amorphous 2:3:1 indium-gallium-zinc oxide, O atom (bonded to 2 Ga; to 2 Ga and 1 Zn without the defect; 2.53 Å from the defect) at an O vacancy with one H 2.0 Å away (charge -1; as H on metal; the missing O was bonded to 1 In and 2 Ga; the metals nearest to the vacant site are In at 1.5 Å, Ga at 2.0 Å, Ga at 2.6 Å, Zn at 3.3 Å and Ga at 3.4 Å) / r2SCAN (remark: such values missed their lab check; a learned potential made the glass; it may ionize in a larger cell; metals trap two of the electrons, and in HSE06 such forms are almost never as stable as charge +1; the sign means little, as η is near 1) / ¹⁷O quadrupolar coupling constant C_Q: 4.38 MHz / η_Q: 0.93
non-crystalline Ga-Zn oxide of metal composition Ga:Zn = 1:2, O atom (bonded to 1 Ga and 3 Zn; 2.90 Å from the defect) at interstitial H (charge -1; as H on metal; nearest metals Ga at 1.6 Å, Zn at 1.7 Å, Zn at 2.8 Å, Ga at 3.1 Å and Zn at 3.4 Å) / HSE06 on r2SCAN geometries (remark: such values missed their lab check; a learned potential made the glass; usually not the lowest form at this charge; includes a lasting rearrangement of the glass) / ¹⁷O quadrupolar coupling constant C_Q: -2.50 MHz
non-crystalline Ga-Zn oxide of metal composition Ga:Zn = 2:1, O atom (bonded to 2 Ga and 1 Zn; 2.50 Å from the defect) at interstitial H (charge -1; as H on metal; nearest metals Zn at 1.6 Å, Ga at 1.8 Å, Ga at 2.9 Å, Zn at 3.1 Å and Zn at 3.2 Å) / HSE06 on r2SCAN geometries (remark: such values missed their lab check; a learned potential made the glass; usually not the lowest form at this charge) / ¹⁷O quadrupolar coupling constant C_Q: 5.93 MHz
amorphous 5:1:6 indium-gallium-zinc oxide, O atom (bonded to 3 In and 1 Zn; 3.06 Å from the defect) at an O vacancy holding one H (charge -1; as H on metal; the missing O was bonded to 2 In and 2 Zn; nearest metals Zn at 1.8 Å, In at 1.9 Å, In at 1.9 Å, Zn at 2.5 Å and Zn at 3.1 Å) / LAK on r2SCAN geometries (remark: such values missed their lab check; a learned potential made the glass; the structure isn't a minimum in HSE06; metals trap two of the electrons, and in HSE06 such forms are almost never as stable as charge +1) / ¹⁷O quadrupolar coupling constant C_Q: -1.78 MHz
non-crystalline In-Ga oxide of metal composition In:Ga = 3:1, O atom (bonded to 3 In; to 3 In and 1 Ga without the defect; 1.70 Å from the defect) at an O vacancy (charge +2; the missing O was bonded to 4 In; nearest metals In at 2.1 Å, In at 2.2 Å, In at 2.4 Å, In at 2.6 Å and In at 3.5 Å) / r2SCAN (remark: such values missed their lab check; a learned potential made the glass; the structure isn't a minimum in HSE06) / ¹⁷O quadrupolar coupling constant C_Q: 4.96 MHz / η_Q: 0.41
non-crystalline In-Zn oxide of metal composition In:Zn = 1:1, O atom (bonded to 4 In; 2.89 Å from the defect) at an O vacancy (charge 0; the missing O was bonded to 4 In; nearest metals In at 1.4 Å, In at 2.0 Å, In at 2.4 Å, In at 2.5 Å and Zn at 3.3 Å) / HSE06 on r2SCAN geometries (remark: such values missed their lab check; a learned potential made the glass) / ¹⁷O quadrupolar coupling constant C_Q: 3.26 MHz
amorphous In-Ga-Zn oxide (In:Ga:Zn = 1:4:1), O atom (bonded to 2 Ga and 1 Zn at 1.82 to 2.00 Å) (the lower in coupling of 2 such), defect-free, quenched sample 4 / r2SCAN with semicore states (remark: such values missed their lab check; a learned potential made the glass) / ¹⁷O quadrupolar coupling constant C_Q: 4.71 MHz
amorphous In-Ga oxide (In:Ga = 1:2), O atom (bonded to 1 In and 2 Ga; 3.03 Å from the defect) at interstitial H (charge -1; as H on metal; nearest metals Ga at 1.7 Å, In at 1.9 Å, Ga at 3.1 Å, Ga at 3.2 Å and In at 3.2 Å) / HSE06 on r2SCAN geometries (remark: such values missed their lab check; a learned potential made the glass; usually not the lowest form at this charge; includes a lasting rearrangement of the glass) / ¹⁷O quadrupolar coupling constant C_Q: 4.66 MHz